At the BEEF-vdW level, Ti3Au5 (space group P4/mmm) shows a formation energy of -0.33 eV/atom.

At the rSCAN level, ordered ZnP0.5Sb1.5 (space group Cmc2_1) (remark: doubtful: it includes the strain energy of another functional's geometry) shows a formation energy of 0.02 eV/atom.

At the SevenNet-0+D3(BJ) (machine-learned potential) level, KTaO2 (space group P63/mmc) shows a formation energy of -2.19 eV/atom.

At the BEEF-vdW level, CaPbMo2O8 (space group I-4) shows a formation energy of -2.28 eV/atom.

According to LDA, Sc3SnN2 (space group P6_3/mmc) has a formation energy of -2.04 eV/atom.

At the OFR2 level, Ni7SnAl4 (space group P-3m1) (remark: doubtful: it includes the strain energy of another functional's geometry) shows a formation energy of -0.40 eV/atom.

At the vdW-DF2 level, YSc2SnC (space group P4/mmm) shows a formation energy of -0.73 eV/atom.

At the RPA@r²SCAN level, VMo5Si2 (space group P-4m2) shows a formation energy of -0.35 eV/atom.

At the PBEsol level, Ga7N2P2As3 (space group Cm) shows a formation energy of -0.25 eV/atom.

According to PBEsol, V3Se (space group I-42m) has a formation energy of -0.33 eV/atom.

According to PBEsol, MgNa2SnS4 (space group P-42m) has a formation energy of -0.94 eV/atom.

According to N12, Cu2HgTiSeTe3 (space group Cm) has a formation energy of -0.24 eV/atom.

At the LDA level, W4Ir3RhCo2 (space group C2) (remark: doubtful: it includes the strain energy of another functional's geometry) shows a formation energy of -0.13 eV/atom.

At the LDA level, ordered Ga2Te0.5Se2.5 (space group C2) shows a formation energy of -0.37 eV/atom.

At the PET-OMAD-S (machine-learned potential) level, VGe2 (space group I4/mmm) shows a formation energy of -0.21 eV/atom.

At the PBEsol level, Na2AgBiS4 (space group I-4) (remark: doubtful: it relaxed to a cell whose proportions differ from the given one's by over 8%) shows a formation energy of -0.43 eV/atom.

At the WC level, ordered Mg0.5Zn0.5SnP2O8 (space group C2/m) (remark: doubtful: it includes the strain energy of another functional's geometry) shows a formation energy of -2.03 eV/atom.

According to PET-MAD-S 1.6 (machine-learned potential), PtAu4Li4 (space group I4/mmm) has a formation energy of -0.52 eV/atom.

At the MS-PBEl level, NaLi3PtO4 (space group P1) (remark: doubtful: it includes the strain energy of another functional's geometry) shows a formation energy of -1.22 eV/atom.

According to PET-MAD-S 1.6 (machine-learned potential), CuHg2AlSe4 (space group Cm) has a formation energy of -0.45 eV/atom.

At the r²SCAN level, MgPb3Sn2Se6 (space group P3m1) shows a formation energy of -0.69 eV/atom.

According to PBEsol, Ni8CuAu3 (space group P-6m2) has a formation energy of 0.22 eV/atom.

According to r²SCAN, Al3B2As4Sb (space group Cm) has a formation energy of -0.21 eV/atom.

At the r²SCAN+rVV10 level, HfSn3S7Te (space group P3m1) shows a formation energy of -0.81 eV/atom.

According to PBEsol, Ge2CuS3 (space group P-3m1) has a formation energy of -0.24 eV/atom.

According to SCAN, Cs3PSeS2 (space group Cc) (remark: doubtful: it includes the strain energy of another functional's geometry) has a formation energy of -1.11 eV/atom.

At the r²SCAN+rVV10 level, zirconium tritelluride (space group P2_1/m) (remark: doubtful: it includes the strain energy of another functional's geometry) shows a formation energy of -0.83 eV/atom.

According to PET-MAD-S 1.6+D3(BJ) (machine-learned potential), K3ScF6 (space group I4/m) has a formation energy of -3.62 eV/atom.

According to MACE-MPA-0 (machine-learned potential), Hf3Zr2C4N (space group R3m) has a formation energy of -1.16 eV/atom.

According to r²SCAN+rVV10, cubic perovskite CaCrO3 (remark: not the ground state) has a formation energy of -2.69 eV/atom.

At the RPA@r²SCAN level, lead orthogermanate (space group I4/mmm) shows a formation energy of -1.43 eV/atom.

According to rVV10, C6H4Br2O2Se (space group Pc) has a formation energy of -0.16 eV/atom.